OH-terminated amorphous SiO2 (4.1 OH nm⁻²), band of the antisymmetric Si-O stretch of O bonded to two Si (one mode per cell) at the reacting site after the step O-H* + SiMe3(NC4H8) → O-SiMe2(NC4H8)* + CH4, 1.5 nm² cell
functional: rev-vdW-DF2
remark: such values missed their lab check in r2SCAN+rVV10; one small patch, and a learned potential made the glass; the product may have lower forms
band position (harmonic approximation): 1093 cm⁻¹

clean Mo(110) surface, loss peak (mostly the symmetric C-H stretch of CH3 bonded to O) in the infrared difference spectrum (after less before, reacting groups only, field normal to the surface, 20 cm-1 line width) of the step OMe* → H2C=O* + H* (earlier: OMe is adsorbed alone), 1.1 nm² cell
functional: r²SCAN+rVV10
remark: such values missed their lab check in r2SCAN+rVV10; the product may have lower forms
band position (harmonic approximation): 2999 cm⁻¹